Relaxed structures from a DFT study of the reaction P-O + H2S → P-SH + H-O of one molecule with one P-O bond in borophosphosilicate glass with three B and two P to 14 Si (modelled as Si28B6P4O75)

They can include metastable forms, forms that only their symmetry keeps from distorting, and reference structures, such as a clean host or a free molecule. Many lattices were held, and may come from another functional. Learned potentials proposed many of the starting structures, and made any amorphous part.

A cell of the film with the gas or its products, at a minimum along the reaction's path (6 B, 2 H, 75 O, 4 P, 1 S and 28 Si atoms), relaxed in r2SCAN+rVV10:
116
Lattice="11.6022 -0.2262 0.2442 -0.2275 11.764 -0.137 0.246 -0.1383 11.7051" pbc="T T T"
O 1.457 8.933 0.01
Si 5.876 8.536 0.094
O 10.624 0.388 0.3
O 8.313 1.571 0.299
O 4.897 9.791 0.352
O 5.233 7.112 0.537
O 9.842 3.645 0.642
O 8.17 10.8 0.712
O 2.767 3.368 0.764
Si 10.279 5.175 0.918
Si 9.184 0.436 1.038
O 7.224 8.667 0.979
O 0.231 5.492 1.13
H 0.833 2.649 1.189
O 4.864 0.589 1.332
P 1.958 9.172 1.453
B 7.918 9.719 1.5
O 2.646 10.586 1.452
Si 4.292 10.789 1.457
O 4.539 4.838 1.719
O 7.011 5.618 1.807
Si 5.472 6.157 1.828
P 3.165 4.139 1.934
O 2.827 8.11 1.958
O 9.377 5.838 2.067
B 0.986 5.87 2.208
O 0.625 9.338 2.262
S 0.336 2.422 2.416
O 2.221 5.291 2.439
B 8.102 6.197 2.389
O 9.289 0.782 2.62
H 1.424 1.732 2.779
O 8.354 9.684 2.785
O 4.992 10.418 2.859
O 0.537 6.8 3.104
O 3.383 3.286 3.23
O 5.153 6.892 3.208
O 7.927 7.147 3.34
Si 0.168 8.323 3.494
Si 8.633 8.509 3.864
O 10.207 8.261 3.958
P 8.946 0.734 4.133
O 7.382 0.852 4.106
Si 4.539 10.251 4.397
O 2.938 10.412 4.411
O 9.37 2.144 4.709
O 5.236 2.204 4.688
Si 3.739 2.787 4.736
Si 4.963 7.218 4.762
O 0.899 8.824 4.82
O 9.283 11.397 4.766
O 4.961 8.818 4.977
Si 6.219 1.053 5.233
O 2.768 1.594 5.225
O 3.56 6.58 5.246
O 0.203 1.837 5.263
O 7.93 8.736 5.301
O 5.227 11.41 5.292
O 1.287 5.052 5.409
Si 1.816 9.952 5.485
O 6.221 6.684 5.657
O 3.639 4.025 5.769
Si 10.472 2.414 5.893
O 10.665 4.021 5.913
O 1.067 11.311 5.937
Si 1.434 1.154 6.04
B 11.587 5.005 6.01
Si 2.774 5.385 5.981
Si 7.434 7.563 6.301
O 11.217 6.248 6.489
O 6.875 1.531 6.621
O 8.736 6.578 6.601
O 2.566 9.221 6.705
P 10.094 7.028 7.263
O 10.348 8.457 7.303
O 10.002 1.957 7.358
O 1.402 1.749 7.539
O 2.62 5.769 7.534
O 6.94 8.165 7.703
Si 6.815 1.308 8.217
Si 3.057 9.395 8.213
O 4.502 8.748 8.437
O 5.659 0.245 8.573
O 3.057 10.976 8.55
O 10.042 6.34 8.683
O 8.206 0.71 8.758
Si 9.691 1.336 8.807
Si 5.824 7.92 8.831
O 3.56 1.815 8.966
Si 1.993 2.226 8.965
O 6.499 2.71 8.961
Si 2.178 5.38 9.039
O 5.498 6.343 8.998
O 1.864 3.807 9.098
O 1.983 8.695 9.18
O 10.694 0.178 9.32
Si 4.218 0.372 9.272
O 0.823 6.112 9.465
B 4.732 5.565 9.823
O 9.767 2.541 9.904
O 3.392 5.818 9.998
Si 10.992 6.529 10.002
O 1.183 1.518 10.178
O 6.441 8.421 10.229
Si 0.951 9.156 10.316
O 0.629 10.709 10.268
O 5.269 4.495 10.449
O 11.197 8.075 10.423
Si 6.275 3.262 10.475
Si 11.683 0.119 10.607
O 4.333 0.221 10.874
O 7.714 3.717 11.07
O 10.265 5.8 11.225
Si 9.034 2.827 11.326
O 5.684 2.118 11.444
B 5.029 0.988 11.776

A cell of the film with the gas or its products, at a minimum along the reaction's path (6 B, 2 H, 75 O, 4 P, 1 S and 28 Si atoms), relaxed in r2SCAN+rVV10:
116
Lattice="11.6022 -0.2262 0.2442 -0.2275 11.764 -0.137 0.246 -0.1383 11.7051" pbc="T T T"
Si 5.919 8.516 0.078
O 10.607 0.485 0.257
O 8.259 1.575 0.288
O 4.948 9.775 0.33
O 9.813 3.613 0.637
O 5.271 7.107 0.554
O 8.205 10.845 0.756
O 2.566 3.336 0.88
O 7.291 8.684 0.919
Si 9.197 0.493 1.03
Si 10.228 5.134 0.966
O 0.161 5.439 1.237
O 4.828 0.554 1.321
P 1.976 9.056 1.374
O 2.691 10.452 1.446
Si 4.316 10.741 1.442
H 1.91 1.284 1.497
B 7.919 9.747 1.505
O 4.392 4.872 1.682
O 6.919 5.551 1.886
Si 5.395 6.138 1.85
O 2.789 7.952 1.883
P 3.062 4.121 2.001
O 9.29 5.756 2.109
O 0.613 9.229 2.128
B 0.912 5.849 2.304
B 8.025 6.154 2.421
S 1.121 0.809 2.476
H 0.47 1.979 2.547
O 9.409 0.925 2.591
O 2.112 5.229 2.588
O 8.263 9.717 2.818
O 5.04 10.378 2.832
O 0.474 6.798 3.181
O 5.076 6.878 3.23
O 3.378 3.278 3.276
O 7.876 7.164 3.315
Si 0.137 8.353 3.451
Si 8.593 8.516 3.849
O 10.174 8.306 3.893
P 9.026 0.839 4.101
O 7.462 0.96 4.068
Si 4.591 10.277 4.378
O 2.993 10.462 4.389
O 9.464 2.243 4.683
O 5.301 2.278 4.692
O 0.878 8.944 4.732
O 9.359 11.491 4.719
Si 3.79 2.828 4.781
Si 4.954 7.242 4.782
O 4.998 8.846 4.982
Si 6.286 1.109 5.198
O 5.311 11.453 5.219
O 0.296 1.99 5.256
O 3.547 6.659 5.32
O 7.942 8.728 5.31
O 2.883 1.635 5.361
Si 1.829 10.028 5.425
O 1.288 5.106 5.465
O 6.227 6.682 5.641
O 3.675 4.101 5.774
Si 10.525 2.486 5.913
O 1.079 11.38 5.891
Si 1.478 1.22 6.043
O 10.664 4.098 5.99
Si 2.781 5.434 6.027
B 11.594 5.079 6.075
Si 7.426 7.563 6.308
O 11.227 6.325 6.546
O 6.929 1.546 6.607
O 8.727 6.589 6.649
O 2.559 9.263 6.64
O 10.025 1.953 7.339
P 10.073 7.058 7.327
O 10.29 8.493 7.389
O 1.391 1.769 7.561
O 2.615 5.786 7.585
O 6.883 8.177 7.684
Si 6.837 1.276 8.194
Si 3.011 9.387 8.164
O 4.431 8.697 8.44
O 5.671 0.205 8.503
O 3.053 10.959 8.543
O 8.232 0.678 8.728
O 10.031 6.336 8.732
Si 9.707 1.33 8.788
Si 5.779 7.899 8.816
O 3.591 1.796 8.941
Si 2.026 2.222 8.974
O 6.496 2.651 8.978
O 5.483 6.314 8.982
O 1.916 3.802 9.141
Si 2.176 5.383 9.088
O 1.866 8.709 9.063
Si 4.243 0.346 9.232
O 10.736 0.195 9.297
O 0.804 6.082 9.523
B 4.716 5.555 9.824
O 9.736 2.536 9.886
O 3.388 5.85 10.041
Si 10.976 6.512 10.059
O 1.241 1.493 10.185
O 6.428 8.385 10.204
Si 0.928 9.15 10.285
O 0.594 10.7 10.318
O 5.23 4.459 10.421
Si 6.251 3.239 10.473
O 11.175 8.059 10.475
Si 11.702 0.136 10.603
O 4.389 0.189 10.832
O 7.686 3.722 11.058
Si 9.002 2.821 11.308
O 10.248 5.794 11.287
O 5.65 2.124 11.475
O 1.801 8.75 11.603
B 5.033 0.96 11.765

A cell of the film after the reaction (6 B, 2 H, 75 O, 4 P, 1 S and 28 Si atoms), relaxed in r2SCAN+rVV10:
116
Lattice="11.6022 -0.2262 0.2442 -0.2275 11.764 -0.137 0.246 -0.1383 11.7051" pbc="T T T"
O 1.397 8.856 0.036
Si 5.886 8.512 0.102
O 4.843 9.724 0.333
O 10.595 0.45 0.387
O 8.269 1.657 0.44
O 5.29 7.066 0.508
O 9.688 3.792 0.725
O 8.105 10.891 0.787
O 2.766 3.42 0.876
Si 10.262 5.294 0.884
H 4.152 4.256 1.042
O 7.206 8.729 1.018
Si 9.152 0.5 1.12
H 0.216 2.562 1.117
O 0.21 5.5 1.13
O 4.823 0.544 1.252
O 2.606 10.53 1.44
Si 4.248 10.752 1.414
O 4.998 4.551 1.452
P 1.915 9.117 1.472
B 7.869 9.788 1.554
O 7.215 5.721 1.708
Si 5.602 5.991 1.708
O 9.506 6.166 2.001
O 2.769 8.054 2
P 2.192 3.493 2.23
B 0.842 5.805 2.31
O 0.584 9.32 2.277
S 0.501 2.357 2.414
B 8.2 6.373 2.352
O 9.433 0.829 2.694
O 1.882 4.973 2.715
O 8.317 9.764 2.836
O 4.953 10.44 2.821
O 5.17 6.614 3.134
O 0.444 6.793 3.15
O 3.115 2.972 3.365
O 7.932 7.228 3.369
Si 0.125 8.333 3.526
Si 8.608 8.595 3.919
O 10.184 8.357 4.038
O 7.432 0.855 4.083
P 8.992 0.738 4.192
Si 4.549 10.185 4.359
O 2.959 10.42 4.483
Si 4.975 7.088 4.644
O 5.187 2.051 4.664
O 9.41 2.13 4.801
Si 3.695 2.617 4.848
O 4.942 8.698 4.788
O 0.934 8.787 4.819
O 9.298 11.384 4.822
Si 6.245 0.96 5.207
O 3.573 6.493 5.193
O 7.864 8.79 5.338
O 5.341 11.272 5.266
O 0.244 1.815 5.369
O 2.818 1.458 5.537
O 1.3 5 5.499
Si 1.833 9.9 5.525
O 6.224 6.647 5.608
O 3.668 3.945 5.756
Si 10.504 2.395 5.993
O 10.68 4.002 5.995
Si 2.822 5.316 5.977
O 1.024 11.212 6.029
B 11.6 4.993 6.063
Si 1.402 1.053 6.204
Si 7.394 7.554 6.277
O 11.216 6.259 6.456
O 8.734 6.604 6.529
O 6.903 1.473 6.585
O 2.589 9.12 6.717
P 10.082 7.057 7.199
O 10.354 8.484 7.229
O 10.017 1.96 7.458
O 2.746 5.693 7.537
O 1.286 1.642 7.702
O 6.907 8.108 7.7
Si 6.812 1.313 8.187
Si 3.069 9.403 8.214
O 3.03 11.009 8.418
O 5.629 0.281 8.537
O 4.52 8.798 8.502
O 9.997 6.39 8.628
O 8.182 0.719 8.796
Si 9.663 1.35 8.903
O 6.503 2.739 8.882
Si 5.826 7.926 8.869
O 3.512 1.832 9.004
Si 2.172 5.382 9.014
Si 1.942 2.228 9.056
O 1.805 3.816 9.13
O 5.466 6.363 9.069
Si 4.179 0.374 9.217
O 2 8.768 9.225
O 0.812 6.173 9.286
O 10.661 0.191 9.43
B 4.662 5.567 9.83
Si 10.993 6.571 9.909
O 9.714 2.547 10.012
O 3.329 5.861 10.025
O 6.5 8.432 10.242
O 1.159 1.556 10.311
O 5.123 4.406 10.34
Si 0.94 9.176 10.347
Si 6.201 3.237 10.405
O 11.188 8.108 10.364
O 0.616 10.735 10.383
Si 11.664 0.142 10.702
O 4.268 0.123 10.81
O 7.603 3.727 11.054
O 10.32 5.792 11.127
O 5.628 2.023 11.295
Si 8.937 2.898 11.402
B 4.984 0.906 11.687

A cell of the film after the reaction (6 B, 2 H, 75 O, 4 P, 1 S and 28 Si atoms), relaxed in r2SCAN+rVV10:
116
Lattice="11.586 -0.1033 0.2494 -0.1051 11.793 0.2544 0.2481 0.2535 11.7058" pbc="T T T"
Si 7.545 2.661 0.303
H 3.072 8.631 0.364
Si 2.096 6.579 0.742
O 0.545 7.025 0.946
O 3.154 7.772 0.86
O 8.078 3.975 1.037
Si 5.808 10.543 1.049
O 6.289 2.048 1.107
O 7.364 11.012 1.141
B 6.079 7.833 1.232
O 9.967 8.391 1.162
O 0.982 10.486 1.534
O 5.643 9.061 1.631
O 9.782 5.774 1.752
Si 10.676 7.098 1.844
O 2.519 5.549 1.924
O 4.991 11.577 1.989
O 11.424 0.815 2.132
Si 9.147 4.356 2.186
O 6.164 6.847 2.176
O 2.436 0.658 2.313
Si 5.53 1.259 2.267
O 10.172 3.103 2.264
Si 0.905 11.724 2.608
O 4.23 2.104 2.702
O 8.915 0.745 2.9
Si 10.283 1.64 2.911
B 3.032 1.591 3.094
O 10.85 7.482 3.446
Si 2.721 5.908 3.481
O 6.435 1.15 3.61
O 8.354 4.424 3.592
Si 5.681 6.985 3.729
O 4.135 6.555 3.841
O 1.54 6.978 3.932
Si 7.795 0.386 4.022
O 0.558 11.07 4.021
O 11.256 5.1 4.23
O 2.46 1.994 4.26
O 2.473 4.609 4.348
O 5.812 8.483 4.269
P 11.608 6.502 4.415
O 7.351 10.604 4.439
O 10.715 1.733 4.471
O 6.614 6.071 4.668
Si 7.623 4.855 4.952
Si 2.86 3.295 5.143
B 1.11 10.558 5.149
Si 6.261 9.682 5.211
O 8.379 0.924 5.44
O 4.435 3.388 5.451
O 2.379 10.858 5.532
O 6.796 3.609 5.56
O 4.966 10.574 5.589
Si 9.84 1.517 5.799
O 11.312 7.055 5.835
O 0.295 9.724 5.852
B 5.632 3.088 6.032
O 8.744 5.275 6.068
O 1.928 3.241 6.453
Si 3.662 10.755 6.513
O 9.769 2.888 6.578
Si 0.367 8.286 6.558
O 6.877 9.042 6.563
O 10.617 0.438 6.745
O 1.903 7.945 6.893
O 3.905 0.324 7.09
O 5.681 2.253 7.105
Si 9.39 4.304 7.194
O 3.524 9.543 7.588
O 1.065 1.113 7.746
O 10.786 4.869 7.841
Si 1.821 2.57 7.899
B 2.727 8.483 7.865
Si 4.578 1.478 8
O 8.873 9.863 8.007
O 11.012 8.249 8.11
Si 7.314 9.414 8.061
P 11.181 0.502 8.202
O 8.324 4.064 8.347
O 3.306 2.367 8.496
O 6.382 10.621 8.591
O 0.887 3.514 8.828
O 5.799 4.613 8.804
O 3.567 5.41 8.757
O 0.993 5.965 8.813
Si 10.222 9.48 8.78
O 11.249 10.771 8.783
O 2.734 7.913 9.102
O 7.173 8.164 9.054
O 10.403 1.258 9.175
P 11.552 4.688 9.201
B 4.871 5.544 9.156
O 5.383 0.959 9.29
Si 7.289 4.456 9.48
Si 2.437 6.356 9.455
O 5.202 6.646 9.914
Si 6.278 11.545 9.915
O 7.903 0.153 10.081
O 7.673 5.871 10.171
Si 6.718 7.172 10.236
O 9.871 9.054 10.297
O 10.732 4.678 10.399
O 7.216 3.282 10.559
S 1.635 0.935 10.836
H 0.3 1.059 10.996
O 2.41 6.071 11.025
O 0.523 9.898 11.095
O 5.645 10.799 11.194
O 2.991 10.288 11.429
Si 8.682 0.212 11.511
O 6.762 7.894 11.659
Si 10.496 9.659 11.652
P 1.647 10.787 11.721
O 8.936 1.759 11.891
O 9.963 11.166 11.855

A cell of the film after the reaction (6 B, 2 H, 75 O, 4 P, 1 S and 28 Si atoms), relaxed in r2SCAN+rVV10:
116
Lattice="11.5217 0.0742 -0.0318 0.0749 11.6752 -0.374 -0.0308 -0.3733 11.58" pbc="T T T"
O 3.965 4.974 0.199
Si 8.323 8.012 0.263
O 3.891 10.169 0.315
O 6.416 10.963 0.323
Si 0.415 0.447 0.412
Si 7.246 0.61 0.391
O 1.968 6.427 0.443
O 1.97 3.191 0.472
Si 3.56 3.433 0.451
P 3.563 6.455 0.536
O 9.06 9.412 0.543
O 11.197 10.962 0.642
O 8.729 0.359 0.971
Si 9.658 10.773 1.137
O 6.564 1.865 1.172
O 9.133 4.981 1.197
Si 5.105 10.688 1.23
B 0.971 2.913 1.373
O 0.465 1.654 1.468
O 7.968 7.312 1.686
O 4.195 2.972 1.85
O 3.851 6.681 2.009
Si 5.335 1.915 2.232
O 0.489 3.855 2.225
O 4.657 0.446 2.294
Si 8.464 5.901 2.341
O 5.456 9.651 2.437
O 9.628 10.773 2.747
O 7.155 5.173 2.965
H 3.114 8.352 3.178
O 2.455 5.046 3.356
O 9.652 6.18 3.393
O 5.865 2.392 3.682
Si 1.199 4.108 3.659
Si 3.529 6.225 3.687
B 6.336 5.874 3.825
B 5.278 9.847 3.786
O 5.024 5.627 3.917
O 3.102 7.815 3.981
Si 10.433 11.129 4.096
O 0.016 0.436 4.164
O 1.645 2.626 4.202
O 4.189 10.58 4.183
O 6.94 6.862 4.559
O 0.127 4.782 4.658
O 6.154 9.379 4.71
O 11.053 9.753 4.714
Si 10.337 5.789 4.79
Si 1.038 1.361 5.013
O 8.683 8.752 5.077
P 5.846 2.127 5.212
O 6.942 1.01 5.345
Si 7.165 8.263 5.28
O 4.518 1.363 5.492
O 3.144 5.989 5.5
O 10.805 7.184 5.464
O 9.353 0.057 5.579
O 2.185 0.369 5.574
H 2.096 8.584 5.571
Si 10.211 8.674 5.593
Si 3.728 -0.046 5.715
O 9.24 5.014 5.679
O 6.022 3.315 6.033
Si 8.279 1.002 6.304
O 0.193 1.961 6.25
O 8.822 2.502 6.374
P 3.344 6.84 6.71
O 4.769 7.431 6.716
O 4.114 10.954 6.769
Si 9.129 3.985 6.918
O 6.988 8.085 6.898
S 2.009 8.364 6.909
O 10.306 9.079 7.144
O 1.739 3.771 7.383
Si 0.359 2.941 7.507
O 10.615 3.991 7.618
B 5.875 7.684 7.558
O 7.793 0.336 7.673
O 7.986 4.541 7.898
O 3.166 5.989 7.978
O 11.06 11.41 8.106
Si 4.732 11.211 8.241
O 6.167 10.473 8.434
Si 2.715 4.484 8.452
Si 10.334 9.96 8.465
O 4.911 1.133 8.658
O 4.04 3.632 8.652
Si 7.587 11.244 8.682
O 0.489 1.924 8.817
O 5.757 7.532 8.874
O 9.51 1.735 9.017
O 8.833 10.239 9.001
P 10.802 1.105 9.238
Si 4.947 2.542 9.425
Si 7.469 4.35 9.415
O 3.716 10.651 9.358
O 6.44 3.114 9.557
O 11.248 9.262 9.582
O 1.868 4.701 9.79
O 6.715 5.673 9.946
B 6.458 7.015 9.939
O 0.534 7.006 9.977
B 0.759 8.352 9.954
O 8.81 4.132 10.288
O 1.991 8.839 10.272
O 7.277 0.48 10.381
Si 2.896 10.124 10.642
O 11.063 0.763 10.713
Si 0.996 5.661 10.745
O 4.238 2.226 10.851
O 7.002 7.849 10.882
O 9.325 6.636 11.086
O 11.228 4.881 11.162
O 4.179 6.984 11.168
Si 9.626 5.053 11.315
O 1.838 -0.354 11.493

A cell of the film with the gas or its products, at a minimum along the reaction's path (6 B, 2 H, 75 O, 4 P, 1 S and 28 Si atoms), relaxed in r2SCAN+rVV10:
116
Lattice="11.6022 -0.2262 0.2442 -0.2275 11.764 -0.137 0.246 -0.1383 11.7051" pbc="T T T"
O 1.191 9.812 -0.045
B 4.811 0.89 0.111
Si 5.897 8.382 0.187
O 4.908 9.604 0.506
O 5.28 6.955 0.659
O 2.612 3.408 0.832
O 9.741 3.565 0.751
O 8.113 10.74 0.783
Si 9.205 0.339 0.951
Si 10.251 5.076 1.019
O 7.274 8.557 1.028
O 2.226 7.75 1.067
P 1.725 9.116 1.235
O 0.175 5.359 1.3
O 4.748 0.382 1.385
H 1.627 1.651 1.411
B 7.912 9.641 1.564
Si 4.303 10.582 1.617
H 0.518 0.071 1.735
O 2.734 10.158 1.8
O 4.497 4.723 1.907
P 3.07 4.093 2.029
O 6.975 5.484 2.046
Si 5.447 6.037 1.987
O 9.34 5.818 2.115
O 0.486 9.218 2.183
B 0.963 5.856 2.3
O 9.413 0.824 2.5
S 1.109 1.012 2.48
B 8.082 6.135 2.518
O 2.194 5.278 2.571
O 8.348 9.63 2.852
O 5.088 10.315 2.994
O 0.524 6.786 3.206
O 3.178 3.15 3.276
O 5.073 6.878 3.309
O 7.926 7.116 3.441
Si 0.151 8.321 3.523
P 9.093 0.807 4.031
Si 8.636 8.48 3.956
O 7.53 0.98 4.069
O 10.208 8.243 4.094
O 5.243 2.108 4.505
O 9.571 2.212 4.561
Si 4.708 10.234 4.562
Si 3.765 2.709 4.73
O 0.995 8.933 4.723
O 3.128 10.458 4.706
O 9.412 11.46 4.661
Si 5.043 7.186 4.893
O 5.089 8.783 5.137
Si 6.327 1.114 5.169
O 5.513 11.403 5.326
O 2.875 1.56 5.414
O 0.308 1.92 5.38
O 7.959 8.711 5.409
O 1.421 5.073 5.461
O 3.662 6.595 5.475
Si 1.867 9.96 5.585
O 3.798 4.007 5.695
O 10.773 4.148 5.696
B 0.113 5.297 5.749
O 6.333 6.601 5.703
Si 10.573 2.547 5.814
O 1.098 11.314 6.03
Si 2.905 5.309 6.073
Si 1.494 1.158 6.156
Si 7.518 7.491 6.387
O 6.816 1.751 6.571
O 11.36 6.26 6.602
O 8.865 6.556 6.639
O 2.418 9.068 6.814
O 9.973 2.273 7.284
P 10.196 7.006 7.352
O 10.442 8.438 7.428
O 1.469 1.751 7.658
O 2.738 5.485 7.654
O 7 7.989 7.822
Si 6.776 1.405 8.153
Si 3.081 9.209 8.263
O 5.728 0.214 8.438
O 4.501 8.473 8.387
O 3.202 10.797 8.534
O 8.22 0.899 8.628
Si 9.655 1.619 8.718
O 10.093 6.295 8.757
Si 5.839 7.731 8.905
O 3.623 1.636 9.097
Si 2.076 2.098 9.114
O 6.373 2.69 9.05
O 10.669 0.474 9.18
Si 2.24 5.234 9.17
O 5.579 6.149 9.152
Si 4.345 0.202 9.256
O 1.993 3.664 9.389
O 2.069 8.587 9.354
O 0.846 5.957 9.454
O 0.304 10.579 9.592
O 9.674 2.766 9.877
B 4.724 5.458 9.975
O 3.409 5.829 10.102
Si 11.053 6.396 10.082
Si 0.86 9.219 10.198
O 1.248 1.301 10.259
O 6.38 8.306 10.309
Si 11.607 0.04 10.408
Si 6.167 3.14 10.601
O 5.132 4.351 10.635
O 11.283 7.913 10.58
O 4.568 -0.066 10.831
O 7.59 3.625 11.213
Si 8.978 2.818 11.348
O 10.314 5.652 11.286
O 5.617 1.955 11.554
O 10.847 -0.015 11.852
O 8.616 1.317 11.853

A cell of the film with the gas or its products, at a minimum along the reaction's path (6 B, 2 H, 75 O, 4 P, 1 S and 28 Si atoms), relaxed in r2SCAN+rVV10:
116
Lattice="11.6022 -0.2262 0.2442 -0.2275 11.764 -0.137 0.246 -0.1383 11.7051" pbc="T T T"
O 1.187 9.773 -0.058
B 4.819 0.904 0.103
O 8.367 1.449 0.171
Si 5.881 8.385 0.176
O 4.879 9.602 0.483
O 5.272 6.954 0.644
O 9.761 3.55 0.739
O 8.13 10.732 0.783
Si 9.226 0.328 0.949
O 2.594 3.337 0.876
Si 10.242 5.069 1.013
O 7.25 8.567 1.026
O 2.296 7.785 1.113
P 1.731 9.13 1.239
O 0.171 5.361 1.285
O 4.761 0.39 1.377
H 1.961 1.228 1.514
B 7.907 9.638 1.563
Si 4.296 10.589 1.597
O 2.705 10.234 1.772
O 4.485 4.716 1.857
P 3.069 4.075 2.035
O 6.966 5.473 2.022
Si 5.437 6.026 1.965
O 9.332 5.784 2.126
O 0.492 9.205 2.183
B 0.96 5.849 2.289
S 1.108 0.767 2.444
O 9.439 0.811 2.504
H 0.471 1.947 2.463
O 2.191 5.271 2.55
B 8.071 6.116 2.51
O 8.339 9.619 2.853
O 5.074 10.297 2.972
O 0.524 6.774 3.199
O 3.211 3.197 3.318
O 5.068 6.85 3.298
O 7.913 7.103 3.426
Si 0.147 8.309 3.517
Si 8.629 8.462 3.947
P 9.077 0.797 4.028
O 7.516 0.975 4.045
O 10.201 8.22 4.078
O 5.25 2.12 4.536
O 9.562 2.207 4.549
Si 4.696 10.217 4.541
O 0.979 8.918 4.728
O 3.115 10.438 4.682
O 9.383 11.458 4.679
Si 3.77 2.715 4.763
Si 5.037 7.168 4.879
O 5.081 8.766 5.115
Si 6.326 1.099 5.165
O 0.295 1.897 5.331
O 5.5 11.389 5.303
O 2.878 1.549 5.411
O 7.958 8.69 5.401
O 1.417 5.051 5.458
O 3.656 6.574 5.458
Si 1.859 9.949 5.576
O 10.768 4.126 5.703
B 0.109 5.278 5.747
O 6.325 6.588 5.697
Si 10.563 2.525 5.81
O 3.786 3.989 5.764
O 1.096 11.306 6.023
Si 1.484 1.15 6.127
Si 2.893 5.306 6.086
Si 7.514 7.475 6.381
O 6.841 1.707 6.57
O 11.354 6.245 6.588
O 8.856 6.533 6.637
O 2.421 9.064 6.803
O 9.966 2.234 7.273
P 10.19 6.984 7.347
O 10.429 8.416 7.428
O 1.439 1.769 7.621
O 2.701 5.539 7.657
O 6.998 7.981 7.813
Si 6.784 1.372 8.153
Si 3.075 9.19 8.258
O 5.727 0.189 8.439
O 4.496 8.457 8.377
O 3.197 10.773 8.549
O 8.223 0.866 8.642
Si 9.662 1.58 8.711
O 10.098 6.263 8.747
Si 5.836 7.724 8.897
O 3.616 1.62 9.036
O 6.382 2.668 9.037
O 10.683 0.436 9.15
Si 2.071 2.094 9.072
O 5.581 6.141 9.142
Si 4.336 0.193 9.244
Si 2.237 5.237 9.175
O 2.057 8.556 9.336
O 2.014 3.66 9.356
O 0.838 5.931 9.504
O 0.319 10.565 9.583
O 9.694 2.723 9.874
B 4.731 5.448 9.967
O 3.416 5.815 10.103
Si 11.038 6.382 10.085
O 1.254 1.296 10.22
Si 0.854 9.198 10.186
O 6.374 8.305 10.299
Si 11.619 0.027 10.391
Si 6.188 3.134 10.585
O 5.146 4.34 10.619
O 11.266 7.905 10.563
O 4.547 -0.038 10.828
O 7.614 3.618 11.186
Si 8.992 2.796 11.342
O 10.28 5.657 11.29
O 5.641 1.959 11.549
O 10.846 -0.006 11.822

A cell of the film after the reaction (6 B, 2 H, 75 O, 4 P, 1 S and 28 Si atoms), relaxed in r2SCAN+rVV10:
116
Lattice="11.6022 -0.2262 0.2442 -0.2275 11.764 -0.137 0.246 -0.1383 11.7051" pbc="T T T"
O 1.09 9.799 0.247
Si 5.64 8.488 0.275
O 4.624 9.683 0.572
O 9.825 3.523 0.707
O 5.035 7.037 0.733
O 2.516 3.213 0.78
O 8.06 10.73 0.911
Si 9.169 0.31 0.961
O 5.66 0.44 1.026
Si 10.298 5.045 0.962
O 7.008 8.638 1.15
H 3.067 0.895 1.178
O 3.168 -0.057 1.342
Si 4.405 11.031 1.429
O 0.134 5.3 1.452
B 7.859 9.592 1.632
O 4.423 4.607 1.715
O 6.892 5.473 1.791
P 1.254 9.776 1.789
P 3.043 3.911 1.945
Si 5.339 5.948 1.903
O 9.251 5.853 1.875
O 0.083 8.809 2.211
O 2.557 9.27 2.244
B 7.989 6.081 2.339
O 9.504 0.867 2.469
B 0.944 5.667 2.472
O 2.191 5.074 2.597
S 0.653 11.59 2.581
O 8.513 9.403 2.819
O 4.853 10.753 2.947
O 3.236 2.923 3.141
O 5.026 6.521 3.364
O 0.624 6.584 3.431
O 7.825 6.937 3.387
H 11.114 10.885 3.37
Si 0.059 8.081 3.688
O 7.546 0.91 3.938
P 9.104 0.8 3.977
Si 8.602 8.248 3.957
O 10.112 7.83 4.311
O 5.256 2.03 4.474
Si 4.623 10.282 4.467
O 9.564 2.192 4.56
O 9.431 11.439 4.59
Si 3.78 2.638 4.653
O 5.073 8.756 4.726
Si 4.966 7.152 4.84
O 0.9 8.908 4.768
O 3.104 10.401 4.943
Si 6.372 1.036 5.079
O 0.337 1.909 5.308
O 5.562 11.334 5.296
O 2.883 1.534 5.403
O 7.879 8.625 5.355
O 3.79 4.035 5.46
O 3.558 6.653 5.481
O 1.369 5.023 5.642
Si 1.762 9.916 5.69
Si 10.564 2.458 5.836
O 6.19 6.671 5.815
O 10.724 4.069 5.866
B 0.05 5.25 5.873
Si 2.921 5.278 6.041
Si 1.495 1.143 6.144
O 1.014 11.314 6.052
O 7.029 1.767 6.368
Si 7.426 7.521 6.454
O 11.251 6.256 6.596
O 8.742 6.548 6.753
O 2.168 9.087 7.029
O 9.974 2.002 7.256
P 10.114 7.032 7.365
O 10.345 8.467 7.366
O 1.492 1.76 7.64
O 2.99 5.284 7.643
O 6.982 8.136 7.875
Si 6.776 1.627 7.957
O 5.491 0.676 8.093
O 4.491 8.652 8.296
Si 3.042 9.347 8.359
O 3.199 10.95 8.495
O 8.06 0.95 8.667
Si 9.61 1.404 8.702
O 6.518 3.039 8.724
O 10.104 6.381 8.802
Si 5.772 7.89 8.918
O 10.484 0.134 9.148
Si 2.286 5.216 9.092
O 5.484 6.306 9.069
Si 4.35 0.373 9.181
Si 1.926 2.143 9.156
O 0.989 6.157 9.157
O 3.462 1.704 9.387
O 1.781 3.721 9.379
O 2.293 8.757 9.668
O 0.447 10.581 9.705
O 9.864 2.537 9.849
B 4.76 5.534 9.93
Si 11.204 6.448 10.015
O 3.413 5.727 10.127
O 0.956 1.396 10.2
Si 6.416 3.344 10.328
Si 11.502 -0.045 10.393
O 6.193 8.391 10.394
Si 0.97 9.264 10.431
O 5.055 -0.059 10.57
O 5.363 4.513 10.583
O 11.418 7.917 10.637
O 7.859 3.729 10.953
O 5.931 2.056 11.141
O 10.639 5.54 11.195
Si 9.111 2.761 11.273
B 5.669 0.776 11.479
O 10.767 -0.13 11.838
O 8.618 1.323 11.86
